Calculated properties

According to ωB97M-V//ωB97X-D3(BJ), gaseous Fe(CO)3(py) (name: tricarbonyl(pyridine)iron) (remark: spin-contaminated) has a ΔE for anion relaxation from the neutral equilibrium structure of -0.22 eV. At the optB88-vdW//rev-vdW-DF2 level, the reaction SiH4* + F* -> SiH3* + HF* on silicon-terminated ZrSi2(021) (axis order c < a < b) (remark: not checked against measurements) shows a ΔE of reaction with adsorbates at infinite separation of 0.37 eV. At the rev-vdW-DF2 level, the reaction SiH4* → SiH3* + H* on Mo(321) precovered with 10.8 F per nm² (1.11 nm² cell) (remark: not checked against measurements; the layer rearranges into a higher form than its reference, and a lower one may exist; an adsorbed state may be short-lived; it may split as it lands) shows a ΔE of reaction with adsorbates at infinite separation of -0.27 eV. At the LAK on r²SCAN geometries level, an O atom (bonded to 4 In; 3.17 Å from the defect) at an O vacancy (charge 0; the missing O was bonded to 4 In; nearest metals In at 2.0 Å, In at 2.1 Å, In at 2.5 Å, In at 2.7 Å and Ga at 3.4 Å) in amorphous In-Ga-Zn oxide (In:Ga:Zn = 4:1:1) (remark: such values missed their lab check; a learned potential made the glass) shows an electric quadrupole coupling constant C_Q of the O-17 nucleus of 2.66 MHz.